| formula | symmetry | case | method | hydrogen–tantalum bond distance in the defect center [Å] |
|---|---|---|---|---|
| polar orthorhombic HfO2 | Pca21 | hydrogen in an interstitial position neighboring a tantalum dopant on a hafnium site, charge -1, C1 symmetry | RPBE at r2SCAN's lattice | 1.827 |